| Crystal | Symmetry | Theory | Remark | Formation energy [eV per atom] | measured |
|---|---|---|---|---|---|
| trigonal Y$_{3}$Sb$_{2}$Te | P-3m1, no. 164 | MACE-MPA-0 (machine-learned potential) | - | -1.27 | - |
| monoclinic Sc$_{4}$H$_{11}$F | Cm, no. 8 | DFT-r2SCAN | - | -0.86 | - |
| tetragonal MgPd$_{5}$Al$_{2}$ | I4/mmm, no. 139 | DFT-r2SCAN | - | -0.80 | - |
| Cs2BaCdAs2 | C2 | SevenNet-0 (machine-learned potential) | - | -0.60 | - |
| rhombohedral iron diboride | R-3m, no. 166 | SCAN | doubtful: it includes the strain energy of another functional's geometry | -0.03 | - |
| orthorhombic tribromofluoromethane | Pnma, no. 62 | PBEsol+D3(BJ) | - | -0.61 | - |
| ZrSiC2 | P63mc | DFT (LDA) | doubtful: it includes the strain energy of another functional's geometry | 0.01 | - |
| orthorhombic TiVO$_{4}$ | Pmn2$_{1}$, no. 31 | DFT-PBEsol | - | -2.72 | - |
| hexagonal RbCaLuF$_{6}$ | P-6, no. 174 | DFT-r2SCAN | - | -4.03 | - |
| GaAlAs2 | P63mc | rev-vdW-DF2 | - | -0.17 | - |
| trigonal AgHf$_{2}$N$_{3}$ | P-3m1, no. 164 | DFT-r2SCAN | - | -1.35 | - |
| trigonal Pt$_{6}$FeIr | P-3m1, no. 164 | DFT-PBEsol | - | -0.01 | - |
| hexagonal Cd$_{2}$Cu$_{2}$PAs | P-6m2, no. 187 | DFT-HSE06 | doubtful: it includes the strain energy of another functional's geometry | 0.02 | - |
| cubic Li$_{2}$BeSn | F-43m, no. 216 | DFT-PBEsol | - | -0.20 | - |
| In4ZrTe4 | P-1 | DFT (LDA) | doubtful: it includes the strain energy of another functional's geometry | -0.36 | - |
| rhombohedral BiTiO$_{3}$ | R-3c, no. 167 | DFT-PBEsol | - | -2.15 | - |
| orthorhombic MgHg$_{2}$Zn$_{2}$S$_{5}$ | C222$_{1}$, no. 20 | PET-OMat-S (machine-learned potential) | - | -0.64 | - |
| trigonal Hf$_{4}$ZrS$_{9}$Te | P3m1, no. 156 | HSE06+D3(BJ) | doubtful: it includes the strain energy of another functional's geometry | -1.76 | - |
| monoclinic TiSn$_{2}$S$_{2}$Te$_{2}$Se$_{2}$ | C2/m, no. 12 | r2SCAN+D3(BJ) | doubtful: it includes the strain energy of another functional's geometry | -0.58 | - |
| trigonal FeCo$_{4}$Pd | P3m1, no. 156 | DFT-r2SCAN | - | 0.05 | - |
| orthorhombic Ag$_{10}$Au$_{2}$AlIn$_{3}$ | Pmmm, no. 47 | DFT-PBEsol | - | -0.09 | - |
| monoclinic K$_{2}$PbSnGeSe$_{4}$ | Cm, no. 8 | WC | doubtful: it includes the strain energy of another functional's geometry | -0.67 | - |
| tetragonal NaHO | P4/nmm, no. 129 | r2SCAN+D4 | - | -1.46 | NaHO (rhombic, Cmcm): formation enthalpy -425 kJ/mol, or -1.47 eV/atom (298 K) |
| Ta3NiO8 | Cm | DFT-r2SCAN | - | -2.66 | - |